DFT results

We ran HSE06 ΔSCF on r2SCAN+rVV10 geometries on a surface Hf atom (bonded to 3 O and 4 F, and to N of the adsorbate; 2.0 Å below the adsorbate-free surface's top heavy atom) beside intact adsorbed HNMe2 on fluorinated monoclinic HfO2(-111), with 18.3 F per nm² (coverage 0.76 per nm²) (remark: its lab check passed, but had no case like this; the surface is metastable, as it has a lower form; its calibration, in a metal, may not carry over; a bond of the surface opens; less sure for a transition metal in a compound) and found that its core-level Hf 4f7/2 binding energy (from the vacuum level of the adsorbate-free surface, calibrated to one measured line) is 24.91 eV.